{"formula": "gas-phase GaHF2···BH3 adduct formed prior to ligand exchange to GaH2F and BH2F", "case": "singlet", "xc": "ωB97X-D3(BJ)", "Ga–F distance (bond broken in the reaction) [Å]": 1.74, "gallium-fluorine bond order from Mayer analysis for the bond that the reaction breaks": 1.04, "B–H distance (bond broken in the reaction) [Å]": 1.30, "boron-hydrogen bond order from Mayer analysis for the bond that the reaction breaks": 0.50, "gallium–hydrogen distance for the bond that the reaction forms [Å]": 1.76, "MBO(Ga–H) for the bond formed during the reaction": 0.45}